| compound | case | method | remark | result |
|---|---|---|---|---|
| interface model of orthorhombic Hf0.5Zr0.5O2(100) on a-SiO2 | O atom (bonded to 2 Hf at 2.03 to 2.17 Å and 1 Zr at 2.16 Å; 5.7 Å into the orthorhombic Hf0.5Zr0.5O2 from the interface) in a stack | PBEsol ΔSCF on HSE06 geometries | atoms' shifts narrowly missed their lab check; one small model of the interface; the alloy is an ordered stand-in | ΔBE(O 1s) vs. the o-Hf0.5Zr0.5O2 interior mean -0.22 eV; initial-state part of the O 1s shift (relative to the mean line inside the orthorhombic Hf0.5Zr0.5O2) -0.19 eV; final-state (screening) part of the O 1s shift (relative to the mean line inside the orthorhombic Hf0.5Zr0.5O2) -0.03 eV |
| decomposition of adsorbed CH2C to adsorbed CH2 and adsorbed atomic carbon over the Si-terminated (011) surface of MnP-structured RhSi (lattice constants b < a < c) | - | harmonic transition-state theory on rev-vdW-DF2 | this method missed its lab check on barriers | log₁₀ of the forward rate constant k_f (s⁻¹) at 200 °C -8.3; log₁₀ of the forward rate constant k_f (s⁻¹) at 300 °C -4.5; log₁₀ of the forward rate constant k_f (s⁻¹) at 400 °C -1.8; log10 k_b (s⁻¹ per site, unit coverages) at 300 °C 3.9 |